Computed values

1. TaAlB4 (P6/mmm): PBEsol energy of formation -0.4 eV/atom
2. garnet-type Al₂Ge₃Mg₃O₁₂: r²SCAN energy of formation -2.6 eV/atom
3. NH4BAsO4F (Cc): r2SCAN+rVV10 energy of formation -1.4 eV/atom
4. Se₄SnZr (P3̄m1): r²SCAN energy of formation -1.0 eV/atom